* amorphous Ga-Zn oxide (Ga:Zn = 2:1), Ga atom (bonded to 4 O; 3.17 Å from the defect) at an O vacancy (charge 0; the missing O was bonded to 2 Ga and 1 Zn; nearest metals Zn at 1.3 Å, Ga at 1.6 Å, Ga at 2.8 Å, Ga at 3.2 Å and Ga at 3.5 Å): DFT-r2SCAN (remark: such values missed their lab check; a learned potential made the glass; includes a lasting rearrangement of the glass) ⁷¹Ga quadrupole coupling constant (C_Q) 19.8 MHz, asymmetry η_Q of the quadrupole coupling tensor 0.82
* amorphous InGaO_x (In/Ga = 1/2), Ga atom (bonded to 5 O; to 4 O without the defect; 2.97 Å from the defect) at an O vacancy with one H 3.6 Å away (charge -1; as H on metal; the missing O was bonded to 1 In and 2 Ga; the metals nearest to the vacant site are In at 1.5 Å, Ga at 1.7 Å, In at 2.5 Å, Ga at 3.0 Å and Ga at 3.3 Å): DFT-r2SCAN (remark: such values missed their lab check; a learned potential made the glass; metals trap two of the electrons, and in HSE06 such forms are almost never as stable as charge +1) ⁷¹Ga quadrupole coupling constant (C_Q) -20.6 MHz, asymmetry η_Q of the quadrupole coupling tensor 0.66